Computed values

Calculations on a near-interface Ge vacancy in SiO2/Si0.75Ge0.25(110) (Si0.75Ge0.25 pseudomorphic to Si) (4.8 Å into the Si0.75Ge0.25 from interface 1, site bonded to 1 Ge + 3 Si, E_F at the Si0.75Ge0.25 VBM, vs. Ge) with HISS (remark: one site in one model; the carrier is trapped on other atoms nearby; not checked against measurements) yield an E_form(q = -1) of 4.67 eV.
With rev-vdW-DF2, we obtain for Rh(cod)Cp adsorbed on Rh(100) (cod: 1,5-cyclooctadiene) (remark: this method missed its lab check) a formation energy (against Rh(cod)Cp(g)) of -1.98 eV and a formation energy, ΔE_form, using solid Rh, CH4 gas and H2 gas as references of 11.95 eV.
Calculations on Al(N(CH3)3) adsorbed on Al-terminated NiAl(100) with r²SCAN+rVV10//rev-vdW-DF2 (remark: the same calculation in rev-vdW-DF2 missed its lab check) yield a formation energy ΔE_f with respect to solid aluminum and gaseous CH4, NH3 and H2 of 1.12 eV.
Calculations on c-C(CH)CHCHCHCH/Ir(100) with r²SCAN+rVV10//rev-vdW-DF2 (remark: the same calculation in rev-vdW-DF2 missed its lab check) yield a formation energy ΔE_f with respect to gaseous CH4 and H2 of 4.78 eV.
Calculations on C on Si's site near the interface of nitrided SiO2 on the polar faces of 4H-SiC (0.9 Å into the amorphous SiO2 from interface 2, the C face, (000-1), of 4H-SiC against nitrided SiO2, at a site bonded to 1 C + 3 O, Fermi level at the VBM of 4H-SiC, against graphite and Si) with HSE06 (remark: one site in one model; its depth differs with its charge; not checked against measurements) yield an E_form(q = +1) of 5.45 eV and an E_form(q = -1) of 9.42 eV.
Calculations on substitutional F at the O site in a-InGaZnO with In:Ga:Zn = 4:1:1 (E_F = E_CBM, chemical potentials from ½F2 and ½O2, O site with bonds of 2.00 Å to Ga, 2.07 Å to Zn, and 2.27 and 2.30 Å to In before substitution) with DD-PBE0 (remark: a learned potential made the glass; not checked against measurements; one site in one model; includes a lasting rearrangement of the glass) yield an E_form, charge state +1 of -1.24 eV.
Calculations on SiH3SiHSiH3 adsorbed on Si-terminated tetragonal MoSi2(112) precovered with 3.6 (Cp) per nm² (1.65 nm² cell) with rev-vdW-DF2 (remark: this method missed its lab check on clean surfaces; the layer rearranges into a higher form than its reference, and a lower one may exist; the search may have missed a lower arrangement of the layer) yield a formation energy ΔE_f with respect to gaseous SiH4 and H2 of 0.27 eV.
Calculations on an N vacancy near the interface of amorphous Al2O3 on amorphous Si3N4 (5.2 Å into the amorphous Si3N4 from interface 2, at a site bonded to 3 Si, Fermi level at the VBM of amorphous Si3N4, against N2 molecules) with HSE06 (remark: one site in one model; not checked against measurements) yield an E_form(q = +2) of 2.05 eV, an E_form(q = +1) of 2.33 eV, an E_form(q = 0) of 4.83 eV, an E_form(q = -1) of 6.97 eV and an E_form(q = -2) of 10.23 eV.